IrLa [#194] by HSEsol -> density of states within about 0.2 eV of the Fermi level 0.293 states/eV per atom, mean Fermi velocity 5.501 10⁵ m/s
AlGaNi [#38] by PBEsol -> density of states within about 0.2 eV of the Fermi level 0.391 states/eV per atom
CuHf3N4 [#221] by PBEsol -> density of states within about 0.2 eV of the Fermi level 0.287 states/eV per atom, shear modulus (Hill average) 154.6 GPa, Young's modulus (Hill average) 390.8 GPa, elastic constant C11 541.9 GPa, elastic constant C12 142.9 GPa, elastic constant C44 130.2 GPa
CaSc3 [#187] by r²SCAN-L -> density of states within about 0.2 eV of the Fermi level 1.840 states/eV per atom, mean Fermi velocity 1.181 10⁵ m/s
B2PtRh [#119], at 3 GPa by OFR2 -> density of states within about 0.2 eV of the Fermi level 0.472 states/eV per atom, mean Fermi velocity 4.828 10⁵ m/s
NbV5Sn2 [P-4m2] by PBEsol -> density of states within about 0.2 eV of the Fermi level 1.291 states/eV per atom, elastic constant C11 278.0 GPa, elastic constant C12 121.5 GPa, elastic constant C13 121.4 GPa, elastic constant C33 287.1 GPa, elastic constant C44 0.13 GPa
D022 Ni3Ta, +1.2% biaxial strain in the (100) plane by PBEsol -> density of states within about 0.2 eV of the Fermi level 0.377 states/eV per atom, mean Fermi velocity 4.357 10⁵ m/s, energy relative to the unstrained cell 2.992 meV/atom, mean in-plane stress, positive in tension 3.265 GPa
NbSiAs [P4/nmm], -2% biaxial strain in the (110) plane by r2SCAN -> density of states within about 0.2 eV of the Fermi level 0.180 states/eV per atom, Drude plasma energy (mean over directions) 2.369 eV, resistivity times mean free path, ρλ (mean over directions) 42.66 10⁻¹⁶ Ω m², energy relative to the unstrained cell 16.94 meV/atom, mean in-plane stress, positive in tension -8.760 GPa